DFT-PBEsol gives the (11-20) surface of KPF6 (R-3) (7.3 Å film) a VBM depth below vacuum of 9.22 eV. DFT (r2SCAN) predicts that the (11-20) surface of Sr2AsCl (R-3m) (4.5 Å film) has a VBM depth below vacuum of 3.62 eV. HSE12 predicts that a (010)-oriented Al1 As2 In2 Sb1 surface (Cm, no. 8) (8.6 Å slab) has a VBM depth below vacuum of 5.43 eV. DFT (LDA) gives a (010)-oriented Ca3 Ga2 Ge4 surface (C2/m, no. 12) (4.1 Å slab) a VBM depth below vacuum of 3.83 eV. N12-SX gives a (11-20)-oriented Al2 As2 In1 N1 surface (P3m1, no. 156) (7.7 Å slab) a VBM depth below vacuum of 5.60 eV. DFT (r2SCAN) predicts that the (010) surface of Rb2PdO2 (Immm) (12.3 Å film) has a VBM depth below vacuum of 2.43 eV. hybrid DFT (HSE06) predicts that the neutral V_Sn defect (6-fold site) in a sheet of ditin trisulfide (Sn2S3) (30-atom host supercell) (remark: doubtful) has a VBM depth below vacuum of 6.33 eV. HLE16 gives a (11-20)-oriented ordered Cd0.25Zn0.75Te surface (R3m, no. 160) (8.7 Å slab) a VBM depth below vacuum of 6.77 eV. DFT (LDA) gives the Se_S defect in a sheet of I1 S1 Y1 (on 1 of 12 sublattice sites) a VBM depth below vacuum of 6.78 eV. hybrid DFT (HSE06) gives a (001)-oriented Ge2 Na1 O6 Sc1 surface (C2/c, no. 15) (10.7 Å slab) a VBM depth below vacuum of 6.89 eV. DFT (r2SCAN) predicts that a (100)-oriented K1 O4 Rb2 Tc1 surface (I-4, no. 82) (15.8 Å slab) has a VBM depth below vacuum of 2.92 eV. DFT-PBEsol gives the neutral V_Zr defect in a sheet of S6 Ti1 Zr2 (27-atom host supercell) (remark: doubtful) a VBM depth below vacuum of 6.40 eV. DFT-PBEsol gives a (100)-oriented film of gadolinium orthovanadate (GdVO4) (about 7 Å thick, with selenium in place of the outermost oxygen) a VBM depth below vacuum of 5.61 eV. DFT-PBEsol predicts that a (11-20)-oriented Cd1 Cl6 Ir1 Rb1 surface (P312, no. 149) (6.5 Å slab) has a VBM depth below vacuum of 6.13 eV. rSCAN predicts that a (11-20)-oriented Br6 Cs2 Ir1 Li1 surface (P-3m1, no. 164) (14.9 Å slab) has a VBM depth below vacuum of 5.48 eV. DFT-PBEsol gives the (11-20) surface of Mg4SeTe3 (R3m) (6.7 Å film) a VBM depth below vacuum of 5.71 eV.